Q: What does MACE-MPA-0 (machine-learned potential) give for arsenic on the sulfur site (site 2 of 3) in alpha-dialuminum trisulfide (1 in every 18 substituted)?
A: The substitution energy is 2.3 eV.

Task: estimate the SevenNet-l3i5+D3(BJ) (machine-learned potential) result for phosphorus on the tellurium site (next to 3 Mo) in ordered W0.5Mo0.5STe (P3m1, no. 156) (1 in every 8 substituted).
Answer: substitution energy -0.4 eV

Q: What does PET-OMat-S (machine-learned potential) give for magnesium on the gallium site in GaBP2 (P3m1, no. 156) (1 in every 9 substituted)?
A: The substitution energy is 0.7 eV.

Q: What does PET-OMat-S (machine-learned potential) give for bismuth on the nickel site in nickel sulphide (R-3m, no. 166) (1 in every 14 substituted)?
A: The substitution energy is 0.5 eV.

Task: estimate the vdW-DF2 result for iron on the gallium site (site 6 of 8) in ordered GaSe0.75S0.25 (P3m1, no. 156) (1 in every 24 substituted) (remark: doubtful: it includes the strain energy of another functional's geometry).
Answer: substitution energy 1.3 eV

Q: What does WC give for N substituting for O (site 5 of 6) in CaFe2Si4O12 (C2) (1 in 24) (remark: not the ground state; doubtful: it includes the strain energy of another functional's geometry)?
A: The substitution energy is 3.7 eV.

Q: What does MACE-MPA-0 (machine-learned potential) give for I substituting for Se in marcasite-type FeSe2 (Pnnm) (1 in 16)?
A: The substitution energy is 1.5 eV.

Q: What does LAK give for silicon on the antimony site in SnNaSb (P6_3mc, no. 186) (1 in every 8 substituted) (remark: doubtful: it includes the strain energy of another functional's geometry)?
A: The substitution energy is 1.0 eV.

Task: estimate the DFT-PBE result for Ag substituting for Si (site 2 of 2) in GeSi3O8 (Immm) (1 in 9) (remark: doubtful).
Answer: substitution energy 10.1 eV

Q: What does PET-OMat-S (machine-learned potential) give for silver on the ruthenium site in Al2RuNb (I-4m2, no. 119) (1 in every 8 substituted)?
A: The substitution energy is 1.3 eV.

Task: estimate the DFT-PBEsol result for Ge substituting for Si (site 1 of 8) in HfW2TiSi4 (Pm) (1 in 16).
Answer: substitution energy 0.6 eV

Q: What does optB88-vdW give for Cl substituting for Se (site 3 of 3) in HfTiSSe3 (P3m1) (1 in 12) (remark: doubtful: it includes the strain energy of another functional's geometry)?
A: The substitution energy is -1.1 eV.

Task: estimate the DFT-PBEsol result for germanium on the tin site in cubic Sn2K2O3 (1 in every 8 substituted).
Answer: substitution energy -0.1 eV

Q: What does DFT-PBEsol give for tellurium on the iodine site in a sheet of MgBrI (1 in every 12 substituted)?
A: The substitution energy is 2.4 eV.

Q: What does DFT (LDA) give for Bi substituting for Se (site 3 of 3) in SnGeSSe3 (P3m1) (1 in 12) (remark: doubtful: it includes the strain energy of another functional's geometry)?
A: The substitution energy is 0.1 eV.

Q: What does DFT-PBE give for cadmium on the indium site in ordered Hf2In0.5Al0.5C (P-6m2, no. 187) (1 in every 4 substituted)?
A: The substitution energy is 0.6 eV.